DFT results

Within HSE06, Bi2Ge2O7 (Fd-3m, cubic) (+2.4% strain along the [001] axis, no transverse cell relaxation) is found to have an electron effective mass m* of 0.54 mₑ.
Within BEEF-vdW, ZnWV (P3m1, trigonal) (ε_biax = +1% in the (11-20) plane) is found to have an electronic DOS in a window of about ±0.2 eV centered on the Fermi energy of 0.852 states/eV per atom, an average Fermi velocity of 2.786 10⁵ m/s, a strain energy of 3.172 meV per atom and an average in-plane stress (tensile positive) of 3.296 GPa.
Within SevenNet-0 (machine-learned potential), SrReF6 (R-3m) is found to have an elastic stiffness c11 of 60.52 GPa, an elastic stiffness c12 of 85.35 GPa, an elastic stiffness c13 of 41.17 GPa, an elastic stiffness c33 of 85.28 GPa and an elastic stiffness c44 of 2.45 GPa.
SnAg2BeTe4 (Ama2, orthorhombic) was studied in PBEsol, where its cell volume per atom equals 29.6 A^3/atom.
Within vdW-DF, CAsF5N2OS2 (P2_1/c, monoclinic) (remark: doubtful) is found to have an electron effective mass m* of 5.44 mₑ.
Within r2SCAN, Hg2ZnAu2Y2 (P-1, triclinic) (P-1 ordering, 25% unlike pairs) is found to have a theoretical E_g of 0.00 eV.
H2Hg2O3 (P-3m1, trigonal) was studied in LDA, where its electronic DOS in a window of about ±0.2 eV centered on the Fermi energy equals 0.285 states/eV per atom, its elastic stiffness c11 equals 112.5 GPa, its elastic stiffness c12 equals 72.62 GPa, its elastic stiffness c13 equals 53.79 GPa, its elastic stiffness c33 equals 107.7 GPa and its elastic stiffness c44 equals -1.34 GPa.
Within MS-B86bl, MnCdZn2 (I4/mmm) is found to have an electronic DOS in a window of about ±0.4 eV centered on the Fermi energy of 0.404 states/eV per atom and a maximum local spin moment of 3.731 μB.
GaKS2 (I-42d, tetragonal) was studied in HSE06, where its electron effective mass m* equals 0.36 mₑ.
RuCo3Rh (R3m) was studied in PBEsol+DMFT, where its maximum long-time d-shell magnetic moment in the paramagnetic phase equals 0.838 μB, its largest instantaneous d-shell moment m_inst equals 1.649 μB and its quasiparticle mass renormalisation equals 2.025.
Within PBEsol, B7N3As2Sb2 (R3m, rhombohedral) is found to have a formation enthalpy of 0.40 eV/atom.
Within LDA, MgZn3Se2Te2 (Cmm2) is found to have a theoretical E_g of 0.91 eV.
ordered Sn0.5Si0.5O2 (F-43m, cubic) was studied in SCAN, where its theoretical E_g equals 3.74 eV.
HgAgCr4Se8 (F-43m, cubic) (tetrahedral spin order) was studied in HSE06, where its theoretical E_g equals 0.00 eV.
ordered Ge0.9Sn0.1 (I-4, tetragonal) was studied in HSE06, where its cell volume per atom equals 24.0 A^3/atom.
ordered Sn0.3Si0.7 (Cm, monoclinic) was studied in PET-OMat-S (machine-learned potential), where its lowest zone-center optical phonon frequency (negative if imaginary) equals 64.81 1/cm.
CdLa2O4 (Cmce, orthorhombic) was studied in PBEsol, where its photon energy at which the absorption coefficient reaches 10 μm⁻¹ equals 3.928 eV, its reflectivity at 589 nm equals 16.31 %, its refractive index at 589 nm equals 2.355, its optical extinction coefficient at a wavelength of 589 nm equals 0.001, its refractive index at 193 nm equals 2.064 and its optical extinction coefficient at a wavelength of 193 nm equals 1.285.
Ru2InYO7 (Imma, orthorhombic) was studied in BLYP (remark: not the ground state), where its magnetic moment equals 0.30 μB/atom.
HfTi2SrO6 (P4/mmm, tetragonal) (4 GPa) was studied in r²SCAN+rVV10, where its electronic DOS in a window of about ±0.2 eV centered on the Fermi energy equals 0.455 states/eV per atom.
Within BEEF-vdW, AlB2-type CrB2 (P6/mmm) (remark: doubtful) is found to have a lowest zone-center optical phonon frequency (negative if imaginary) of 429.4 1/cm.
Within r2SCAN, AgSc2CSn (P4/mmm, tetragonal) (at the lattice parameters of MgSc2CSn) is found to have a B_0 of 102 GPa.
BeCd5S3Se3 (P3m1, trigonal) was studied in PET-MAD-S 1.6 (machine-learned potential), where its elastic stiffness c44 equals 14.74 GPa, its Hill-averaged Poisson ratio equals 0.368, its longitudinal sound velocity v_l (polycrystalline) equals 3.968 km/s, its polycrystalline shear wave velocity equals 1.811 km/s and its θ_D from the mean sound velocity equals 207.5 K.
Within HSE06, Pd3AgNb6 (Amm2, orthorhombic) is found to have a formation enthalpy of -0.23 eV/atom.
Within PBEsol, In8N4P2SbAs (Cm) is found to have an electronic DOS in a window of about ±0.4 eV centered on the Fermi energy of 0.137 states/eV per atom.